Calculated properties

clean RuAl(110) slab, surface Ru atom (bonded to H, 6 Al and 4 Ru; 0.1 Å above the adsorbate-free surface's top heavy atom) beside reacted SiH2(NMe2)2 (split into C4H12N2Si (on Al and Ru) and 2 × H (on Ru)), coverage 1.00 × 10¹⁴ cm⁻²
functional: r2SCAN ΔSCF on r2SCAN+rVV10 geometries
remark: its lab check passed, but had no case like this; other products may be lower
ruthenium 3d5/2 core-electron binding energy shift (ΔCEBE) from the same level in the substrate: -0.07 eV
initial-state Ru 3d5/2 chemical shift referenced to the substrate signal: 0.06 eV
final-state term of ΔEB(Ru 3d5/2) relative to the substrate peak: -0.13 eV